Calculated properties

Task: estimate the LDA (VWN) result for AuCu3-type YSn3 (Pm-3m) (remark: doubtful).
Answer: density of states within about 0.2 eV of the Fermi energy 0.509 states/eV per atom and mean Fermi speed 6.841 10⁵ m/s

Task: estimate the HSE06+BSE result for lutetium orthophosphate (I4$_{1}$/amd) (with the lattice vectors of LuSbO$_{4}$).
Answer: reflectance at 589 nm 8.800 % and n at 589 nm 1.843

Q: What does PBEsol give for CrC (Fm-3m) (-1% biaxial strain in the (001) plane)?
A: The crystal density is 6.576 g cm⁻³, the average nearest-neighbor distance is 1.996 Å, the d$_{min}$(C–first shell) is 1.996 Å, the maximum first-shell bond length around carbon is 2.028 Å and the out-of-plane strain ε$_{⊥}$ for the (001) orientation is 0.576 %.

Q: What does MACE-MPA-0 (machine-learned potential) give for Mn1 Pd3 Zn4 (P4/mmm) (+1% isotropic strain within the (001) plane)?
A: The volume is 14.4 Å³/atom.

Q: What does LDA+U give for ordered EuZnGe$_{0.5}$Sn$_{0.5}$ (P$\bar{6}$m2)?
A: The magnetization M is 2.34 μB per atom.

Q: What does MACE-MPA-0 (machine-learned potential) give for ordered Mg$_{0.5}$Zn$_{0.5}$Ge$_{0.5}$Si$_{0.5}$As$_{2}$ (I$\bar{4}$)?
A: The volume is 23.9 Å³/atom.

Task: estimate the r2SCAN result for La2 O6 Ru1 Ti1 (P4/mmm).
Answer: heat of formation -2.97 eV/atom

Q: What does r2SCAN+rVV10 give for S2 Sb4 Se1 (R$\bar{3}$m)?
A: The heat of formation is -0.18 eV/atom.